First-principles data

With DFT (r2SCAN), we obtain for ordered Ba0.5Sr0.5ThO3 (R32) a density of 7.29 g/cm^3 and an atomization energy per atom of 6.88 eV/atom.

Calculations on Ruddlesden-Popper Eu2TiO4 with r²SCAN+rVV10 yield a density of 7.51 g/cm^3, a signed distance to the hull of all other phases (positive above) of -7 meV atom⁻¹, an atomization energy per atom of 6.46 eV/atom and a D(EF) of 0.37 per eV per atom.

With DFT (r2SCAN), we obtain for GaSbO4 (Cmmm) a density of 6.57 g/cm^3, a signed distance to the hull of all other phases (positive above) of -99 meV atom⁻¹ and an atomization energy per atom of 4.59 eV/atom. In experiments on GaSbO4 (tetragonal, P42/mnm), the density is 6.57 g/cm³.

Calculations on LiTl2Br6 (P-1) with DFT (r2SCAN) yield a density of 5.25 g/cm^3, a signed distance to the hull of all other phases (positive above) of 54 meV atom⁻¹ and an atomization energy per atom of 2.37 eV/atom.

Calculations on MgSn2As2 (R-3m) with DFT (r2SCAN) yield a density of 5.67 g/cm^3, an atomization energy per atom of 3.05 eV/atom and a D(EF) of 0.23 per eV per atom.

With r²SCAN+U, we obtain for Fe2VO3F3 (P1) a density of 4.58 g/cm^3 and a signed distance to the hull of all other phases (positive above) of 92 meV atom⁻¹.

With DFT (r2SCAN), we obtain for Ni5CuGa2Al2 (R-3m) a density of 7.87 g/cm^3, a signed distance to the hull of all other phases (positive above) of 24 meV atom⁻¹, an atomization energy per atom of 4.43 eV/atom and a D(EF) of 0.48 per eV per atom.

Calculations on GdVO3 (Pnma) with r²SCAN+U yield a density of 7.41 g/cm^3 and a signed distance to the hull of all other phases (positive above) of -74 meV atom⁻¹. In the lab, GdVO3 (Pnma) shows a density of 7.41 g/cm³ (perovskite, from unit-cell volume).

Calculations on Fe5Co4Ga (P4/mmm) with DFT (r2SCAN) yield a density of 8.27 g/cm^3, a signed distance to the hull of all other phases (positive above) of 58 meV atom⁻¹, an atomization energy per atom of 4.66 eV/atom and a D(EF) of 0.42 per eV per atom.

With DFT-PBE, we obtain for Gd2MoO6 (P-1) a density of 7.03 g/cm^3, a signed distance to the hull of all other phases (positive above) of 11 meV atom⁻¹ and an atomization energy per atom of 6.49 eV/atom.

With r²SCAN+U, we obtain for BaNiO2 (Cmcm) a density of 5.45 g/cm^3.

With r²SCAN+rVV10, we obtain for MgH2SO4F2 (P21/c) a density of 2.35 g/cm^3, a signed distance to the hull of all other phases (positive above) of 50 meV atom⁻¹ and an atomization energy per atom of 4.25 eV/atom.